{"formula": "Al3B28", "sg": "P1", "xc": "r²SCAN", "calculated band-gap energy [eV]": 0.00}